Simulation summary

formula; symmetry; case; method; result
magnesium cadmium zinc selenide Mg3CdZn2Se6; Cm; in the Mg3CdZn2S6 lattice; HSE06; "mean NN distance 2.406 Å; Se-site bond length averaged over the 4 nearest neighbours 2.435 Å"
cobalt monogermanide (CoGe); F-43m; -; MS-PBEl; "mean density of states in a window of roughly ±0.2 eV centred on EF 0.588 states/eV per atom; mean Fermi speed 5.017 10⁵ m/s"
K2CdCl4; C2/m; -; r2SCAN; "modulus of rigidity (Hill average) 11.11 GPa; E_Hill 28.27 GPa; Voigt-Reuss-Hill Poisson ratio ν_VRH 0.273; polycrystalline longitudinal sound velocity 3.494 km s⁻¹; polycrystalline transverse sound velocity 1.953 km s⁻¹"
strontium tin zirconium oxide Sr2SnZr3O9; P4/mmm; -; r2SCAN; "calculated density 5.511 g/cc; mean NN distance 2.243 Å; a-axis lattice constant 4.149 Å; cell parameter along the c axis 12.45 Å; Sr-site bond length averaged over the 12 nearest neighbours 2.924 Å"
PbCdSn2Te4; P2/m; -; LDA; volume per atom 30 Å^3/atom
AgAuZnSiSe4; I-4; -; HSE06; theoretical minimum direct energy gap 1.041 eV
ScCrO4; I41/amd; spins ferromagnetic; PBEsol; volume per atom 11 Å^3/atom
cesium thallium tantalum chloride CsTlTaCl6; P3m1; biaxial ε∥ = -3%, (0001) plane; r2SCAN; volume per atom 28 Å^3/atom